| compound | symmetry | case | method | remark | result |
|---|---|---|---|---|---|
| SiI2⁻ formation by electron attachment to gas-phase SiHI2 with loss of a neutral hydrogen atom | - | - | CCSD(T)//ωB97X-D3(BJ) | not checked against measurements | thermochemical threshold energy at 0 K 0.32 eV |
| TiSi2 (titanium disilicide) | No. 70 | C54, lattice parameters b < a < c, pure shear stress on (001) in the [100] direction | RPBE | not checked against measurements | engineering shear strain at the peak stress 24.5 % |
| zinc-blende SiGe | F-43m | Sn on Ge's site next to interstitial H, an ordered alloy, charge -1 | r2SCAN | such values missed their lab check; one k-point can split like atoms by about 0.3 eV | initial-state Ge 2p binding-energy shift from the perfect crystal (mean over 3 atoms 2.5 Å from the defect's centre) -0.50 eV; initial-state Ge 2p binding-energy shift from the perfect crystal (mean over 4 atoms 4.6 Å from the defect's centre) -0.23 eV |
| Cu(111) (clean surface) | - | ordered monolayer of the thiol C6H6S (R-SH → RS* + ½ H2, R = phenyl), areal density 5.21 nm⁻², 2-molecule supercell | rev-vdW-DF2 | this kind of calculation missed its lab check; without the metal adatoms that real thiolates bind | monolayer thickness (from the uncoated surface's top atom to the molecules', not counting H) 6.0 Å |